DFT results

compound, space group, case, theory, substitution energy [eV]
Cs3La3Si2I4, Cc, "Hf substituting for La (site 1 of 3), 1 in 6", PET-OMat-S (machine-learned potential), 2.3